{"compound": "Zn4Se3S", "space_group": "R3m", "method": "DFT (r2SCAN)", "energy above the convex hull [meV per atom]": 9, "E_coh [eV/atom]": 2.93, "volumetric mass density [g/cc]": 5.02}